DFT results

•N≡Si2Ga dangling bond with an added F, near the interface of Si₃N₄ on polar-face GaN, 1.1 Å deep in a-Si₃N₄ on Ga-face GaN (0001), interface 1
functional: hybrid DFT (HSE06)
remark: one site in one model; the passivant doesn't stay bonded at the defect; the defect moves or rebonds away from this site
integrated spin density in charge state -2: 0.00 Bohr magnetons
nearest-neighbor distance of the F atom, to Ga, charge state -2: 1.948 angstrom
IAO charge on the fluorine atom (q = -2): -0.51 e